* Ge1 Ir1 Mg1 Ru1 in F-43m: hybrid DFT (HSE06) energy of formation -0.48 eV/atom
* Cu2 Fe1 Ga4 in I4/mmm, lattice fixed to that of FeCu$_{2}$Al$_{4}$: DFT (PBEsol) (remark: without LO-TO splitting) top optical phonon 291 cm-1